Formula  System  Theory  Remark  Quadrupole coupling eQVzz/h of ²⁷Al [MHz]  Net spin on the atom (in its Voronoi cell) [electrons]
wurtzite aluminum nitride  nearest-neighbor V(Al)–Zr(Al) pair, charge +1, spin 3/2, about Cs symmetry, nucleus: Al with 4 N at 1.88 to 1.89 Å, 1.89 Å from the atom with the most spin, mean of 2 alike  r2SCAN on HSE06 geometries  the ground state is unsure  3.82  0.001